Within r2SCAN on r2SCAN+rVV10 geometries, a surface Hf atom (bonded to 6 O, and to Cl of the adsorbate; 1.1 Å below the adsorbate-free surface's top heavy atom) beside intact adsorbed MoO2Cl2 on hydroxylated m-HfO₂(001) at a bridging OH coverage of 7.6 nm⁻² (θ = 0.95 nm⁻²) is found to have a ground-state Bader charge of Hf of 2.62 e and a Bader charge of Hf with the core hole (hole charge included) of 2.77 e. Within rev-vdW-DF2, the reaction WH2Cp2* + O* → WH2(Cp)* + cyclo[CH(O)CHCHCHCH]* on W(110) (remark: the saddle is only one stage's, and another may be higher; a lower path, on which other bonds change too, may exist; DFT didn't follow the whole path) is found to have a TS W···C distance (bond cleavage) of 2.52 Å, a TS C···O distance (bond formation) of 1.53 Å, an imaginary frequency of the transition state (magnitude, rigid slab) of 71 1/cm, a net Bader charge of the adsorbate at the transition state of -1.92 e and a ZPVE correction to the forward barrier height of 0.02 eV. Within HSE, the Na_{Zn}–S_{O} pair in zincite (ZnO) (charge 0, spin 1/2, about C3v symmetry, nucleus: Zn with 4 O at 1.96 to 1.98 Å, 4.58 Å from the atom with the most spin, mean of 6 alike) (remark: this charge is never the stable one) is found to have a ⁶⁷Zn electric quadrupole coupling e²qQ/h of 3.62 MHz, a quadrupolar asymmetry parameter ηQ of 0.57, a ∫(ρ↑ − ρ↓) dV over the atom's Voronoi cell of 0.001 electrons and a d-projected spin magnetization within the atom's PAW sphere of 0.002 electrons. I trapped at a vacancy of Si in TiSi2 [Fddd] (I next to 5 Ti and 9 Si) was studied in PBEsol on rescaled r2SCAN geometries (remark: not checked against measurements; the small cell strains the interstitial, raising its energy), where its vacancy trapping energy of interstitial iodine neglecting zero-point energy (positive when trapping is favorable) equals 5.16 eV and its trapping energy of interstitial iodine at the vacancy (positive if trapping is favourable, including r2SCAN zero-point energy) equals 5.16 eV. near-interfacial V_O defect with one N atom added, a-HfO₂ on a-SiO₂ (5.5 Å into the a-HfO₂ from interface 1) was studied in r²SCAN (remark: one site in one model; a lower structure may be missing; not checked against measurements), where its binding energy of N relative to a free N atom (positive if bound), Fermi level at midgap of amorphous HfO₂ equals 4.56 eV. SiH₂Cl₂ at the H-terminated 4H-SiC(0001̄) surface, one H atom per topmost C (molecularly adsorbed at 1.02 per nm²) was studied in RPBE-D3//r2SCAN+rVV10 (remark: not checked against measurements), where its ΔE_ads (negative means binding) equals -0.34 eV. Within RPBE, regular Al–O bond near the interface between amorphous SiO₂ and amorphous Al₂O₃ on top of it (0.1 Å into the amorphous Al2O3 from interface 2, total charge 0, reaction: Al-O + H2 → Al-H + H-O) (remark: one path at one site in one model; the bonds that change differ from those named; not checked against measurements) is found to have an EIS relative to neutral site + H₂(g) of 0.87 eV and an EFS − E(site⁰) − E(H₂, gas) of 1.47 eV. Within HSE, the point defect Vac_{Mg} in periclase (MgO) (overall spin moment 4 μB when the defect charge is +2, 3 μB when it is +1) (remark: the spin is unsure; from an extrapolated curve; such values missed their lab check) is found to have a ΔE_rel at q = +2, initial geometry q = +1 of 0.87 eV and an electron–phonon coupling strength (Huang–Rhys factor) in charge state +2, from the geometry of charge state +1 of 14. A C atom (bonded to H, O and 2 C; one of 3 alike) of intact adsorbed Al(OiPr)3 on hydroxylated α-Al2O3(0001), with 15.3 bridging OH per nm² (coverage 0.73 per nm²) was studied in PBEsol ΔSCF on r2SCAN+rVV10 geometries (remark: not checked against measurements), where its core-level C 1s binding-energy shift (relative to C bonded to H, O and 2 C in gaseous Al(OiPr)3) equals -1.08 eV. SiH₂(CH₃)₂(a) → SiH₂CH₃(a) + CH₃(a) on the platinum (111) surface was studied in harmonic transition-state theory on RPBE//rev-vdW-DF2 (remark: the path may rise further; it probably has a faster way to split; only an estimate, as no saddle converged; a reactant or product has no intact minimum; further bonds break past the saddle), where its log10 kb (s⁻¹ per site, unit coverages) at 300 °C equals 1.8. Within r²SCAN, a pristine Si-O bond near the interface of a HfO₂/SiO₂ stack on the Si(110) substrate (1.0 Å into the amorphous SiO2 from interface 1, the upper (110) face of Si against SiO2, total charge 0, reaction: among the atoms of Si-O + H2O, a step that breaks O-H and forms O-H, O-Hf and Si-O) (remark: one path at one site in one model; a more direct path may be much lower; may include a change elsewhere in the stack; not checked against measurements) is found to have a forward barrier height of 0.70 eV and a backward barrier of 0.36 eV. Within r²SCAN, cleavage fracture on (211) planes in Rh [Fm3̄m] (bulk interplanar distance at the cut d = 0.78 Å) (remark: not checked against measurements; r2SCAN probably overstates the clean faces' magnetism) is found to have a relaxed cleavage energy (sum over both faces, 1×1 cell) of 5.22 J/m^2, an unrelaxed work of separation (both surfaces combined) of 5.36 J/m^2, an ideal cleavage strength (rigid separation) of 33.3 GPa, a separation δ at maximum traction of 0.51 Å and an unrelaxed work of separation per bond broken of 0.59 eV. An O atom (bonded to 1 In and 2 Ga; 3.76 Å from the defect) at an O vacancy with one H 2.7 Å away (charge -1; as H on metal; the missing O was bonded to 1 In and 2 Zn; the metals nearest to the vacant site are Zn at 1.2 Å, Zn at 1.8 Å, In at 2.3 Å, Ga at 2.9 Å and Ga at 2.9 Å) in am-InGaZnO₄ was studied in r²SCAN (remark: such values missed their lab check; a learned potential made the glass; metals trap two of the electrons, and in HSE06 such forms are almost never as stable as charge +1), where its ¹⁷O C_Q equals 4.60 MHz and its ηQ equals 0.24. Within r2SCAN on HSE06 geometries, Y on Al's site next to a vacancy of N in wurtzite AlN [P63mc] (charge +2, spin 1/2, about Cs symmetry, nucleus: Al with 4 N at 1.86 to 1.91 Å, 2.92 Å from the atom with the most spin, mean of 2 alike) (remark: the isotropic part lacks core polarization) is found to have an isotropic hyperfine parameter a for ²⁷Al of 9.48 MHz and a ²⁷Al anisotropic hyperfine constant b (A∥ = a + 2b) of 0.76 MHz. an excess Ni atom in non-crystalline GeO₂ (net charge -1, mean of per-cell minimum-energy sites) was studied in r²SCAN (remark: this method missed its lab check; a learned potential made the glass; charge or spin leaves the guest in some cells), where its nearest-neighbour distance from Ni equals 1.94 Å. Within r2SCAN+rVV10, a Ti adatom on Ag(110) (remark: this method missed its lab check on barriers; the adatom is metastable, as it's lower once it enters or rearranges the surface) is found to have a hopping barrier in the direction with the second-lowest diffusion barrier of 1.303 eV and an energy barrier for the exchange mechanism with a surface atom of 0.208 eV.